Compound	Symmetry	System	Functional	DOS within ~0.2 eV of E<sub>F</sub> [states/eV per atom]
ZrRh3Ge2	P63/mmc	(10-10) surface, 3.7 Å film	r2SCAN+SOC	0.710